Sn substituting for one Ti atom 2.8 Å beneath the Si/Ti-terminated (131) surface of C54 TiSi₂, axes a < b < c
functional: rev-vdW-DF2
remark: this method missed its lab check on pure metals
substitution energy referenced to solid α-Sn and solid Ti: 4.15 eV
solute segregation energy (zero at the corresponding site 4.6 Å deep, negative where this site is more stable): 0.06 eV

single Mg-for-Mo substitution 4.6 Å deep in the Mo/Si-terminated (110) slab of tetragonal MoSi₂
functional: rev-vdW-DF2
remark: this method missed its lab check on pure metals
formation energy of substitutional Mg on the Mo site (referenced to the elemental solids): 3.05 eV

P in place of one Si atom in the top plane of the Si/Ti-terminated TiSi(210) surface, axes b < c < a
functional: rev-vdW-DF2
remark: this method missed its lab check on pure metals
substitution energy E_sub with PH₃ gas minus 3/2 H₂ as the P reservoir and solid Si as the Si reservoir: -1.52 eV
solute segregation energy (zero at the corresponding site 5.0 Å deep, negative where this site is more stable): -0.67 eV